Formula  Space group  System  Theory  Remark  ΔE<sub>f</sub> [eV]
InGa5Al2N8  P-4m2  neutral N vacancy (next to 1 Al, 2 Ga and 1 In), 32-atom cell, from the pure elements  DFT-HSE06  doubtful: it includes the strain energy of another functional's geometry  3.9
rhombohedral Hf<sub>5</sub>NbN<sub>6</sub>  R32, #155  neutral Hf<sub>Nb</sub>, 48-atom cell, from the pure elements  DFT-r2SCAN  -  -1.2
YAgS2  P3m1  neutral Y-on-Ag antisite, 36-atom cell, from the pure elements  r2SCAN+D3(BJ)-ATM  doubtful: it includes the strain energy of another functional's geometry  -1.2
MgZr2Pt2  P4/mbm  neutral Pt vacancy, 30-atom cell, from the pure elements  PET-OMAD-S (machine-learned potential)  -  2.8
monoclinic Hf<sub>6</sub>Zr<sub>2</sub>C<sub>3</sub>N<sub>5</sub>  Cm, #8  neutral Zr<sub>Hf</sub> (site 1 of 6), 48-atom cell, from the pure elements  DFT-r2SCAN  -  -0.2
Rb2OsF2Cl4  C2/m  neutral Cl vacancy, 36-atom cell, from the pure elements  DFT-r2SCAN  doubtful: the run may have ended in a false, metastable or unconverged electronic or spin state  3.1
monoclinic Ga<sub>3</sub>Al<sub>3</sub>PAs<sub>5</sub>  Pm, #6  neutral Al<sub>i</sub>, 24-atom cell, from the pure elements  MACE-MPA-0 (machine-learned potential)  -  1.8
orthorhombic TiMo<sub>5</sub>IrAg  Pmm2, #25  neutral V<sub>Mo</sub> (site 1 of 3), 32-atom cell, from the pure elements  r2SCAN+SOC  doubtful: it includes the strain energy of another functional's geometry  2.0
trigonal La<sub>3</sub>RhPt<sub>2</sub>Sn<sub>3</sub>  P31m, #157  neutral V<sub>Sn</sub>, 27-atom cell, from the pure elements  PET-OMAD-S (machine-learned potential)  -  2.0
orthorhombic CaMn<sub>4</sub>Al<sub>8</sub>  Immm, #71  neutral V<sub>Al</sub> (12-fold site), 26-atom cell, from the pure elements  DFT-HSE06  doubtful: it includes the strain energy of another functional's geometry  -6.5
trigonal Au<sub>4</sub>Ga<sub>3</sub>Sn<sub>3</sub>  P3m1, #156  neutral V<sub>Sn</sub> (site 3 of 3), 40-atom cell, from the pure elements  vdW-DF2  doubtful: it includes the strain energy of another functional's geometry  -0.8
Ga2Al3BAs6  Pm  neutral Al vacancy (site 2 of 3), 24-atom cell, from the pure elements  DFT-HSE06  doubtful: it includes the strain energy of another functional's geometry  4.2
rhombohedral Pd<sub>3</sub>CuO<sub>6</sub>  R3, #146  neutral V<sub>Cu</sub>, 40-atom cell, from the pure elements  DFT (LDA)  doubtful: it includes the strain energy of another functional's geometry  1.9
trigonal In<sub>2</sub>Al<sub>2</sub>AsSb<sub>3</sub>  P3m1, #156  neutral V<sub>Al</sub> (next to 1 As and 3 Sb), 32-atom cell, from the pure elements  PET-OMat-S (machine-learned potential)  -  2.4
monoclinic Sn<sub>5</sub>Ge<sub>5</sub>Si<sub>2</sub>  Cm, #8  neutral V<sub>Si</sub> (site 2 of 2), 36-atom cell, from the pure elements  DFT-HSE06  doubtful: it includes the strain energy of another functional's geometry  1.3
rhombohedral Ag<sub>4</sub>Cu<sub>3</sub>  R-3m, #166  neutral V<sub>Cu</sub> (next to 12 Cu), 28-atom cell, Ag-rich  MACE-MPA-0 (machine-learned potential)  -  1.2
cubic Au<sub>3</sub>In  Pm-3m, #221  neutral V<sub>Au</sub>, 32-atom cell, Au-rich  DFT-r2SCAN  doubtful  0.0
CsMg2Zn2As3  P-4m2  neutral As-on-Mg antisite, 32-atom cell, from the pure elements  r2SCAN+D3(BJ)  -  3.0
CaCu2Zn2  I4/mmm  neutral Zn vacancy (5-fold site), 30-atom cell, from the pure elements  r2SCAN+D3(BJ)  -  0.9
tetragonal NbSi<sub>4</sub>C<sub>5</sub>  I-4m2, #119  neutral Si<sub>Nb</sub>, 50-atom cell, from the pure elements  SCAN+rVV10  doubtful: it includes the strain energy of another functional's geometry  -1.8
rhombohedral Zr<sub>2</sub>AlC  R-3m, #166  neutral V<sub>Al</sub>, 28-atom cell, from the pure elements  DFT-r2SCAN  -  2.0
NbMoCoAl9  P312  neutral Nb-on-Al antisite (site 1 of 4), 36-atom cell, from the pure elements  DFT-PBEsol  -  0.1
Cd3ZnS2Te2  Pmm2  neutral S vacancy (next to 4 Cd), 32-atom cell, from the pure elements  PET-OMat-S (machine-learned potential)  -  2.5
InGaAl2P4  I-4, tetragonal  neutral P self-interstitial (P_i), 32 atoms per supercell, pure elements as reference  DFT-HSE06  doubtful: it includes the strain energy of another functional's geometry  3.6
orthorhombic InGa<sub>6</sub>As<sub>5</sub>Sb<sub>2</sub>  Imm2, #44  neutral V<sub>Ga</sub> (site 5 of 6), 28-atom cell, from the pure elements  BEEF-vdW  -  1.6
rhombohedral V<sub>2</sub>Ti<sub>2</sub>MoC<sub>5</sub>  R3m, #160  neutral Ti<sub>V</sub> (site 2 of 2), 40-atom cell, from the pure elements  r2SCAN+SOC  doubtful: it includes the strain energy of another functional's geometry  -1.0
hexagonal Cu<sub>5</sub>Si  P-62m, #189  neutral V<sub>Cu</sub> (next to 9 Cu and 3 Si), 36-atom cell, Si-rich  PET-MAD-S 1.6 (machine-learned potential)  -  0.8
HfNbTi2O8  Pmm2  neutral O vacancy (site 6 of 8), 24-atom cell, from the pure elements  DFT-PBEsol  -  5.9
orthorhombic Mg<sub>2</sub>Zn<sub>5</sub>Te<sub>7</sub>  Imm2, #44  neutral V<sub>Te</sub> (site 4 of 4), 28-atom cell, from the pure elements  DFT-PBEsol  -  3.1
ScIn2S4  Imma  neutral In vacancy (4-fold site), 28-atom cell, from the pure elements  r2SCAN+SOC  -  -0.8
cubic Ta<sub>2</sub>WMo  Fm-3m, #225  neutral V<sub>W</sub>, 32-atom cell, from the pure elements  DFT-PBEsol  -  3.4
hexagonal Y<sub>2</sub>Co<sub>3</sub>Ge  P6<sub>3</sub>/mmc, #194  neutral V<sub>Y</sub>, 36-atom cell, from the pure elements  DFT-HSE06  doubtful: it includes the strain energy of another functional's geometry  -12.4